First-principles data

compound; symmetry; system; method; remark; result
single Ru adatom on the Ir(110) surface; -; -; transition-state theory on RPBE with PBEsol's prefactor; "the same calculation in r2SCAN+rVV10 missed its lab check on barriers; functionals disagree on its spin; the prefactor is assumed, and may be tenfold off"; "per-path rate constant for adatom exchange with a surface atom at 25 °C 4.3e-05 s⁻¹; per-path rate constant for adatom exchange with a surface atom at 100 °C 0.085 s⁻¹; per-path rate constant for adatom exchange with a surface atom at 250 °C 490 s⁻¹; per-path rate constant for adatom exchange with a surface atom at 400 °C 60000 s⁻¹"
SeMoS/SMoSe bilayer of Janus MoSSe in the AbA BcB configuration; -; sites lettered from the bottom, anions in capitals; optB86b-vdW; "not checked against measurements; sensitive to the choice of valence shells"; interlayer spacing d (between the facing atomic planes) 2.994 Å
Ge–Si bond cleavage in GeH(SiH3)2-SiH3 (a cluster model of SiGe) by F⁻ in aqueous solution; -; 3 further explicit waters, etchant at 1 mol/L, direct path with no adduct; ωB97M-V/C-PCM//B3LYP-D4; "this method missed its lab check; ωB97M-V's barriers for Ge and SiGe are far above those from measured etch rates"; "activation free energy at 25 °C (largest rise from the reactants or any earlier minimum) 175.6 kJ mol⁻¹; log10 of the pseudo-first-order Eyring rate constant per bond in s⁻¹ at 25 °C and 1 mol/L etchant -18.0"
Zr9Ni11; I4/m; r2SCAN structure; LAK + Boltzmann transport with a constant mean free path; the same calculation in r2SCAN missed its lab check; "single-band carrier concentration at 295 K from the absolute value of the mean R_H 1.08 ×10²² cm⁻³; Hall mobility at 295 K divided by the mean free path in nm 2.22 cm² V⁻¹ s⁻¹"
trisilylamine adsorbed on bare CoSi2(111), ending in a Si-Co-Si trilayer; -; coverage 0.91 per nm², intact; vdW-DF2; "not checked against measurements; at best metastable, as a reacted form is lower in r2SCAN+rVV10"; binding energy to the surface (negative if bound) -0.48 eV
Cu2O(100) surface bearing 5.6 bridging OH groups per nm², representing the native oxide of copper; -; "reaction C3H9Si* + H2O → C3H10OSi + H* at a full inhibitor layer of (dimethylamino)trimethylsilane (bound by SiMe3(NMe2) + H* → SiC3H9* + C2H7N; 2.8 per nm²), 1.43 nm² cell, gas at 10 Pa"; transition-state theory on r2SCAN+rVV10; "this method missed its lab check on layers' densities and losses; with estimated vibrations"; "log10 of the net rate per site in s⁻¹ at 150 °C, for this reaction in the absence of competing ones -11.0; log10 of the net rate per site in s⁻¹ at 250 °C, for this reaction in the absence of competing ones -8.3; log10 of the net rate per site in s⁻¹ at 350 °C, for this reaction in the absence of competing ones -6.4; log10 of the net rate per site in s⁻¹ at 450 °C, for this reaction in the absence of competing ones -5.0"
OH-terminated amorphous SiO2 (4.1 OH nm⁻²); -; "Si atom (in C8H11O2Si; bonded to 2 O and C, and to O of the surface) of the adsorbed product of the step O-H* + SiPh(OMe)3 → O-SiPh(OMe)2* + MeOH, coverage 0.69 per nm²"; r2SCAN+rVV10; "one small patch, and a learned potential made the glass; the surface is metastable, as it has a lower form; the product may have lower forms"; "length of the shortest silicon–oxygen bond 1.62 Å; d_max(Si–O) 1.65 Å; length of the Si–C bond 1.83 Å; interatomic distance of the Si-O bond (adsorbate to substrate) 1.65 Å; perpendicular height above the outermost heavy atom of the adsorbate-free substrate 0.7 Å"
amorphous InGaZnO4 of low density (4.75 g/cm³); -; "Zn atom (bonded to 3 O; 3.60 Å from the defect) at an O vacancy (charge 0; the missing O was bonded to 3 In; nearest metals In at 1.8 Å, In at 1.9 Å, In at 2.3 Å, Ga at 3.2 Å and Zn at 3.6 Å)"; HSE06 on r2SCAN geometries; "such values missed their lab check; a learned potential made the glass"; ⁶⁷Zn quadrupole coupling constant (C_Q) 52.0 MHz